Computed values

* M'-yttrium orthotantalate, substitutional Hf on the Y site, 1 of 4 replaced: PET-OMat-S (machine-learned potential) (remark: doubtful: it relaxed to a cell whose proportions differ from the given one's by over 8%) substitutional energy 1.55 eV
* germanium(IV) selenide (GeSe₂), substitutional Sb on the Ge site in a sheet, 1 of 12 replaced: PET-OMAD-S (machine-learned potential) substitutional energy 0.08 eV